Simulation summary

Crystal & System & Theory & Remark & log10(s_r) at 300 °C, with s_r the reactive sticking coefficient without blocking by the layer \\
\hline
reaction Ru(EtCp)(dmpd)* → Ru(EtCp)* + dmpd* on Ru(0001) precovered with 7.5 CO per nm² & 1.59 nm² cell, dmpd: 2,4-dimethylpentadienyl & harmonic transition-state theory on r2SCAN+rVV10//rev-vdW-DF2 & the same calculation in rev-vdW-DF2 missed its lab check on clean surfaces' barriers; the barrier may be too high, as the path starts above the reactants' lowest state; any barrier to entering the layer is left out; DFT didn't follow the whole path; may be too fast, as any rise to the separated fragments isn't counted & -0.4 \\
reaction Mo((CH3)3CN)2Cl2* → Mo((CH3)3CN)2Cl* + Cl* on Mo(110) precovered with 5.7 CH3 per nm² & in-plane cell area 1.75 nm² & harmonic transition-state theory on rev-vdW-DF2 & this method missed its lab check on clean surfaces' barriers; the saddle has no imaginary mode on a rigid slab; may be too fast, as any rise to the separated fragments isn't counted & 0.0 \\